DFT results

When n-type carriers in Ti$_{3}$Zn$_{2}$O$_{8}$ (C2/m) is calculated with r2SCAN with spin–orbit coupling, the maximum PF/τ at room temperature is 6.3 ×10¹⁰ W/(m K² s), the maximum PF/τ at 600 K is 18 ×10¹⁰ W/(m K² s) and the maximum PF/τ at 900 K is 29 ×10¹⁰ W/(m K² s). When Ti$_{2}$BaO$_{5}$ (C2) (300 K) is calculated with r2SCAN meta-GGA, the lattice heat conductivity is 2.8 W m⁻¹ K⁻¹, the κ$_{lat}$ without phonon-isotope scattering is 2.8 W m⁻¹ K⁻¹, the κ$_{lat}$ (grain size 100 nm) is 2.2 W m⁻¹ K⁻¹, the lattice thermal diffusivity α$_{L}$ is 1.1 mm²/s, the C$_{V}$ is 2.50 MJ/(m³ K) and the heat-capacity-weighted phonon–phonon linewidth in per cent of frequency is 3.6. Experimentally, it has a thermal conductivity of 0.0302 W/(cm K) (328.3 K). We ran r2SCAN+U on InNiAg$_{2}$F$_{8}$ (P2/m) and found that its arithmetic mean of the phonon frequencies is 226 cm^-1, its Θ$_{D}$ from the first moment of the phonon DOS is 433 K, its largest phonon band gap is 17 cm^-1, its zero-point energy correction is 42.0 meV per atom and its specific heat at constant volume at 298 K is 0.490 J/(g K). We ran r2SCAN meta-GGA on NaGe2N3 (Cmc21) and found that its conduction-band Fröhlich electron–phonon coupling constant is 0.726, its electron polaron binding energy E$_{p}$ is 60 meV, its electron-polaron mass m$_{pol}$ is 0.32 m_0, its Fröhlich coupling constant α for holes is 2.26, its hole polaron binding energy is 191 meV and its polaron-renormalised hole mass is 4.1 m_0. We ran r2SCAN with spin–orbit coupling on holes in Sr$_{6}$TeSe$_{3}$S$_{2}$ (C2/m) and found that its thermopower at 600 K for a doping level of 1e+18 cm⁻³ is 553 μV/K, its thermopower at 600 K for a doping level of 1e+19 cm⁻³ is 357 μV/K, its thermopower at 600 K for a doping level of 1e+20 cm⁻³ is 177 μV/K and its thermopower at 600 K for a doping level of 1e+21 cm⁻³ is 54 μV/K. We ran r2SCAN+rVV10 on InSb2S4Cl (C2/m) and found that its first-neighbor distance r(Sb–S) is 2.48 Å, its first-neighbor distance r(In–S) is 2.54 Å and its first-neighbor distance r(In–Cl) is 2.69 Å. We ran r2SCAN meta-GGA on MgSrGe (P4/nmm) (300 K) and found that its lattice thermal conductivity along the a axis within a single 100 nm grain is 3.7 W m⁻¹ K⁻¹, its lattice thermal conductivity along the b axis within a single 100 nm grain is 3.7 W m⁻¹ K⁻¹ and its κ$_{L}$ ∥ c (within one 100 nm grain) is 3.0 W m⁻¹ K⁻¹. We ran HSE06 with spin–orbit coupling on n-type carriers in GaBaSbO$_{5}$ (C2/c) and found that its thermopower at 900 K for a doping level of 1e+18 cm⁻³ is -498 μV/K, its thermopower at 900 K for a doping level of 1e+19 cm⁻³ is -303 μV/K and its thermopower at 900 K for a doping level of 1e+20 cm⁻³ is -128 μV/K. We ran r2SCAN meta-GGA on Ba4AgSb3O12 (Im-3m) (remark: without LO-TO splitting) and found that its highest-frequency Γ mode without LO–TO splitting is 737 cm^-1. We ran r2SCAN with spin–orbit coupling on Ga$_{2}$InSb$_{3}$ (Cc) (remark: The undoped crystal's own electrons and holes change the coefficient by 10 μV/K or more up to 10¹⁸ per cm³ at 300 K, up to 10¹⁹ at 600 K and up to 10¹⁹ at 900 K, and the second set's often at heavier doping and lower temperature too. Those values, of which some even have their sign reversed, hang on the gap, and on giving electrons and holes the same relaxation time. r2SCAN usually makes a gap too narrow. HSE06 gives these bands a gap of 0.40 eV) and found that its electrical conductivity per relaxation time σ/τ of the undoped material in its most conductive direction at room temperature is 0.087 ×10¹⁸ per Ω m s, its electrical conductivity per relaxation time σ/τ of the undoped material in its most conductive direction at 600 K is 0.47 ×10¹⁸ per Ω m s, its electrical conductivity per relaxation time σ/τ of the undoped material in its most conductive direction at 900 K is 1.2 ×10¹⁸ per Ω m s, its second-highest principal conductivity over scattering time at room temperature without doping is 0.082 ×10¹⁸ per Ω m s, its second-highest principal conductivity over scattering time at 600 K without doping is 0.46 ×10¹⁸ per Ω m s and its second-highest principal conductivity over scattering time at 900 K without doping is 1.1 ×10¹⁸ per Ω m s. We ran r2SCAN meta-GGA on RbCO$_{2}$N$_{4}$ (C2/c) and found that its strongest IR peak position is 1285 cm^-1, its infrared intensity I$_{IR}$ of the strongest IR-active phonon is 2357 km/mol, its IR intensity summed over all modes is 4740 km/mol and its largest ω$_{LO}$ among the polar modes is 1470 cm^-1. When melilite-type ZnCa$_{2}$Ge$_{2}$O$_{7}$ is calculated with r2SCAN meta-GGA (remark: signs depend on the cell's orientation), the SHG coefficient d$_{14}$ is 0.25 pm/V. When holes in AlZn$_{2}$O$_{2}$N (Cmc2$_{1}$) is calculated with r2SCAN with spin–orbit coupling, the maximum PF/τ at room temperature is 13 ×10¹⁰ W/(m K² s), the maximum PF/τ at 600 K is 34 ×10¹⁰ W/(m K² s) and the maximum PF/τ at 900 K is 44 ×10¹⁰ W/(m K² s). We ran r2SCAN with spin–orbit coupling on n-type carriers in D022 Al$_{3}$Ta (I4/mmm) (remark: The undoped crystal's own electrons and holes change the coefficient by 10 μV/K or more up to 10²¹ per cm³ at 300 K, up to 10²¹ at 600 K and up to 10²¹ at 900 K, and the second set's often at heavier doping and lower temperature too. Those values hang on the overlap, and on giving electrons and holes the same relaxation time. HSE06 gives these bands no gap) and found that its thermopower at room temperature for a doping level of 1e+18 cm⁻³ is -13 μV/K, its thermopower at room temperature for a doping level of 1e+19 cm⁻³ is -13 μV/K, its thermopower at room temperature for a doping level of 1e+20 cm⁻³ is -17 μV/K and its thermopower at room temperature for a doping level of 1e+21 cm⁻³ is -15 μV/K. We ran r2SCAN+U and HSE06 on Al$_{3}$FeSr$_{2}$O$_{8}$ (P2$_{1}$) (remark: signs depend on the cell's orientation) and found that its piezoelectric matrix element d$_{34}$ (strain-charge form) is 0.5 pC/N and its piezoelectric matrix element d$_{36}$ (strain-charge form) is -3.0 pC/N. We ran r2SCAN with spin–orbit coupling on holes in SnZnCa (P6$_{3}$mc) (remark: The undoped crystal's own electrons and holes change the coefficient by 10 μV/K or more up to 10²⁰ per cm³ at 300 K, up to 10²⁰ at 600 K and up to 10²⁰ at 900 K, and the second set's often at heavier doping and lower temperature too. Those values, of which some even have their sign reversed, hang on the overlap, and on giving electrons and holes the same relaxation time. r2SCAN can close a real gap) and found that its thermopower at room temperature for a doping level of 1e+18 cm⁻³ is -17 μV/K, its thermopower at room temperature for a doping level of 1e+19 cm⁻³ is -16 μV/K, its thermopower at room temperature for a doping level of 1e+20 cm⁻³ is -14 μV/K and its thermopower at room temperature for a doping level of 1e+21 cm⁻³ is 16 μV/K.